[DD-RSH-CAM] InAlP2 (space group P-4m2), Nb substituting for In: closest niobium–phosphorus distance, charge state +2 = 2.40 angstrom, off-centre displacement of the Nb atom at charge +2 = 0.03 angstrom, closest niobium–phosphorus distance, charge state +1 = 2.44 angstrom, off-centre displacement of the Nb atom at charge +1 = 0.02 angstrom, closest niobium–phosphorus distance, charge state 0 = 2.46 angstrom, off-centre displacement of the Nb atom at charge 0 = 0.01 angstrom